DFT results

HSE06 hybrid DFT gives Na9Ag3Sb4O16 (P2, #3) an electron effective mass of 0.38 electron masses.
BLYP gives CaMgSe2 (Amm2) an electron effective mass of 0.27 electron masses.
HSE06 hybrid DFT predicts that Sr3CoC3P2N (Pm) has an electron effective mass of 1.82 electron masses.
rVV10 predicts that a nanosheet of TiGeTe6 (C2/m, #12) (2 layers) has an electron effective mass of 0.12 electron masses.
HSE06+D3(BJ) predicts that Ga4SeS3 (Cm, #8) (remark: doubtful) has an electron effective mass of 0.39 electron masses.
DFT-LDA gives Cs2NiCl5 (I4mm) an electron effective mass of 2.32 electron masses.
DFT-LDA predicts that MgAc2O4 (I4/mmm) has an electron effective mass of 0.48 electron masses.
rVV10 gives a nanosheet of AlSiTe (R-3m, #166) (1 layer) (remark: doubtful) an electron effective mass of 0.11 electron masses.
MS-B86bl predicts that Mg2Cd3S2Se3 (Cm, #8) has an electron effective mass of 0.18 electron masses.
r2SCAN+rVV10 predicts that Sn2Ge3SeTe4 (R3m, #160) has an electron effective mass of 0.29 electron masses.
DFT (PBEsol) gives Ba2SrCaP2O (Immm) an electron effective mass of 0.17 electron masses.
HSE12s predicts that a nanosheet of CdBr2 (cadmium bromide) (R-3m, #166) (1 layer) has an electron effective mass of 0.36 electron masses.
DFT-LDA gives a nanosheet of GeBi2S4 (R-3m, #166) (1 layer) an electron effective mass of 0.15 electron masses.
WC predicts that BaAl2O4 (barium aluminum oxide) (P21/m, #11) has an electron effective mass of 1.22 electron masses.
DFT (PBEsol) predicts that HfGeO4 (I41/amd) has an electron effective mass of 0.44 electron masses.
WC predicts that Ca2SnSiO6 (C2/m, #12) has an electron effective mass of 0.40 electron masses.
DFT-LDA gives a nanosheet of HfPtS3Se (Pm, #6) (2 layers) an electron effective mass of 0.44 electron masses.
DFT (PBEsol) gives InGaAl3Sb5 (indium gallium aluminum antimonide) (Cm, #8) (remark: doubtful) an electron effective mass of 0.05 electron masses.
N12 gives Mg6SSe5 (C2/m) (remark: doubtful) an electron effective mass of 0.30 electron masses.
HSE06 hybrid DFT predicts that BaCuAs (barium copper arsenide) (I41md, #109) has an electron effective mass of 0.13 electron masses.
DFT (PBEsol) gives Pb2MgN6Ge6O6 (R-3, #148) an electron effective mass of 1.35 electron masses.
rev-vdW-DF2 gives a nanosheet of BiSbSeTe2 (R3m, #160) (3 layers) an electron effective mass of 0.09 electron masses.
BLYP+D3 gives BaSeAs2O8 (C2/m, #12) an electron effective mass of 0.74 electron masses.
DFT (PBEsol) gives Ga2Al3As5 (gallium aluminum arsenide) (Cm, #8) an electron effective mass of 0.08 electron masses.